Calculated properties

We ran r2SCAN on HSE06 geometries on Nᵢ in bixbyite indium sesquioxide in Ia3̄ (charge 0, spin 1/2, about C1 symmetry, nucleus: In with 5 O at 2.11 to 2.21 Å and 1 N at 2.40 Å, 2.4 Å from the atom with the most spin) and found that its net unpaired spin inside the atomic Voronoi polyhedron is 0.028 electrons. When V_O in zircon-type hafnium orthosilicate (charge -3, spin 1/2, about Cs symmetry, nucleus: Hf with 6 O at 2.20 to 2.74 Å, 1 Si at 2.53 Å and 1 Hf at 3.06 Å, with the most spin) is calculated with PBEsol on HSE06 geometries (remark: the state is in doubt), the net unpaired spin inside the atomic Voronoi polyhedron is 0.322 electrons. When O_C in 4H-carborundum in P6₃mc (4H polytype, charge +1, spin 1/2, on the hexagonal site of C, about Cs symmetry, nucleus: Si with 4 C at 1.87 to 1.89 Å, 2.89 Å from the atom with the most spin, mean of 2 alike) is calculated with HSE06, the net unpaired spin inside the atomic Voronoi polyhedron is 0.028 electrons, the PAW-sphere s spin population of the atom is 0.004 electrons, the p contribution to the site's PAW-sphere spin magnetisation is 0.004 electrons and the Nd↑ − Nd↓ in the atom's PAW sphere is 0.006 electrons. We ran PBEsol on HSE06 geometries on a vacancy of Si next to interstitial H in zinc-blende SiGe in F-43m (an ordered alloy, charge -2, spin 1/2, about Cs symmetry, nucleus: Ge with 4 Si at 2.41 to 2.43 Å, 4.17 Å from the atom with the most spin, mean of 2 alike) and found that its net unpaired spin inside the atomic Voronoi polyhedron is 0.025 electrons. When the Fᵢ-V_Si complex in elemental silicon (Si) (charge -1, spin 1, about C3v symmetry, nucleus: Si with 3 Si at 2.33 to 2.36 Å, with the most spin, mean of 3 alike) is calculated with HSE06, the net unpaired spin inside the atomic Voronoi polyhedron is 0.379 electrons, the PAW-sphere s spin population of the atom is 0.053 electrons and the p contribution to the site's PAW-sphere spin magnetisation is 0.123 electrons. When the V_Si-Ge_Si complex in β-trisilicon tetranitride (charge -1, spin 1/2, about C1 symmetry, nucleus: Si with 4 N at 1.69 to 1.75 Å, 1.69 Å from the atom with the most spin) is calculated with DD-PBE0 on HSE06 geometries, the net unpaired spin inside the atomic Voronoi polyhedron is 0.000 electrons. We ran PBEsol on HSE06 geometries on the Si_Hf-C_O complex in m-hafnium dioxide (charge +1, spin 1/2, on the O site with 4 Hf at a mean 2.20 Å, about C1 symmetry, nucleus: Hf with 7 O at 2.02 to 2.30 Å, 3.19 Å from the atom with the most spin) (remark: this charge is never the stable one) and found that its net unpaired spin inside the atomic Voronoi polyhedron is 0.009 electrons. We ran HSE06 on Al on Si's site next to interstitial Cu in α-quartz SiO2 in P3221 (charge +1, spin 1/2, about C1 symmetry, nucleus: Al with 4 O at 1.67 to 1.81 Å, part of the defect, 2.73 Å from the atom with the most spin) and found that its net unpaired spin inside the atomic Voronoi polyhedron is -0.001 electrons, its PAW-sphere s spin population of the atom is -0.001 electrons, its p contribution to the site's PAW-sphere spin magnetisation is -0.001 electrons and its Nd↑ − Nd↓ in the atom's PAW sphere is -0.001 electrons. We ran PBEsol on HSE06 geometries on Pᵢ in indium(III) phosphide (InP) (charge +2, spin 1/2, about C3v symmetry, nucleus: P with 1 P at 2.34 Å and 4 In at 2.63 to 2.75 Å, 2.34 Å from the atom with the most spin, mean of 3 alike) (remark: this charge is never the stable one) and found that its net unpaired spin inside the atomic Voronoi polyhedron is 0.077 electrons. We ran r2SCAN on HSE06 geometries on Cl_As in gallium(III) arsenide (GaAs) (charge +1, spin 1/2, about C3v symmetry, nucleus: Ga with 4 As at 2.45 Å, 4.0 Å from the atom with the most spin, mean of 3 alike) (remark: this charge is never the stable one) and found that its net unpaired spin inside the atomic Voronoi polyhedron is 0.029 electrons. We ran DD-PBE0 on HSE06 geometries on Cu_Ti in tetragonal strontium titanium oxide (charge -2, spin 1/2, about C1 symmetry, nucleus: Cu with 6 O at 1.98 to 2.11 Å, part of the defect and with the most spin) (remark: some of the distortion may be the host's own) and found that its net unpaired spin inside the atomic Voronoi polyhedron is 0.751 electrons. When Cu_Si in sinoite (disilicon dinitride oxide) (charge 0, spin 3/2, about C1 symmetry, nucleus: Si with 1 O at 1.61 Å and 3 N at 1.70 to 1.75 Å, 3.11 Å from the atom with the most spin) is calculated with HSE06, the net unpaired spin inside the atomic Voronoi polyhedron is 0.005 electrons, the PAW-sphere s spin population of the atom is -0.003 electrons, the p contribution to the site's PAW-sphere spin magnetisation is -0.006 electrons and the Nd↑ − Nd↓ in the atom's PAW sphere is 0.007 electrons. We ran HSE06 on F on O's site in monoclinic ZrO2 in P21/c (charge 0, spin 1/2, on the O site with 3 Zr at a mean 2.09 Å, about C1 symmetry, nucleus: F with 3 Zr at 2.19 to 2.28 Å and 1 O at 2.49 Å, part of the defect, 2.22 Å from the atom with the most spin) and found that its net unpaired spin inside the atomic Voronoi polyhedron is 0.011 electrons and its p contribution to the site's PAW-sphere spin magnetisation is 0.001 electrons. We ran HSE06 on V_N in c-boron nitride (charge +2, spin 1/2, about Td symmetry, nucleus: B with 4 N at 1.55 to 1.57 Å, 2.57 Å from the atom with the most spin, mean of 12 alike) and found that its net unpaired spin inside the atomic Voronoi polyhedron is 0.003 electrons, its PAW-sphere s spin population of the atom is 0.001 electrons and its p contribution to the site's PAW-sphere spin magnetisation is 0.001 electrons. We ran r2SCAN on HSE06 geometries on N on O's site in ZrSiO4 in I41/amd (charge 0, spin 1/2, about Cs symmetry, nucleus: O with 1 Si at 1.62 Å and 2 Zr at 2.13 to 2.27 Å, 2.81 Å from the atom with the most spin, mean of 2 alike) and found that its net unpaired spin inside the atomic Voronoi polyhedron is 0.016 electrons. We ran r2SCAN on HSE06 geometries on F_O in hafnium zirconate (HfZrO₄) in Pc (polar orthorhombic phase, Hf and Zr in alternate (001) planes, charge 0, spin 1/2, on the O site with 1 Hf and 2 Zr at a mean 2.11 Å, about C1 symmetry, nucleus: Zr with 7 O at 2.07 to 2.22 Å, 3.33 Å from the atom with the most spin) and found that its net unpaired spin inside the atomic Voronoi polyhedron is 0.107 electrons. When the V_Ge-V_Ge complex in germanium (Ge) (at the measured lattice, charge -1, spin 1/2, about Cs symmetry, nucleus: Ge with 4 Ge at 2.45 to 2.50 Å, 2.5 Å from the atom with the most spin, mean of 2 alike, the lower in isotropic coupling's size of 2 such) is calculated with PBEsol on HSE06 geometries (remark: this charge is never the stable one; another electronic state than HSE06's; may be spin-contaminated), the net unpaired spin inside the atomic Voronoi polyhedron is 0.012 electrons.